Simulation summary

With r2SCAN, we obtain for the 96 O atoms in a-InGaZnO4 (low density, 4.75 g/cc) (pristine, quenched model 4) (remark: not checked against measurements; a learned potential made the glass) a mean initial-state O 1s core-level shift (CLS) of the 11 sites with 2 Ga and 1 Zn nearest neighbours, relative to the mean binding energy of all O sites of -0.11 eV, a mean initial-state O 1s core-level shift (CLS) of the 5 sites with 1 Ga and 2 Zn nearest neighbours, relative to the mean binding energy of all O sites of -0.11 eV, a mean initial-state O 1s core-level shift (CLS) of the 10 sites with 2 In and 1 Ga nearest neighbours, relative to the mean binding energy of all O sites of -0.02 eV, an average initial-state O 1s XPS chemical shift from the overall mean binding energy for the 8 atoms coordinated to 2 In, 1 Ga and 1 Zn of 0.42 eV, a mean initial-state O 1s core-level shift (CLS) of the 9 sites with 2 In and 1 Zn nearest neighbours, relative to the mean binding energy of all O sites of -0.16 eV and a mean initial-state O 1s core-level shift (CLS) of the 3 sites with 2 In and 2 Zn nearest neighbours, relative to the mean binding energy of all O sites of -0.03 eV.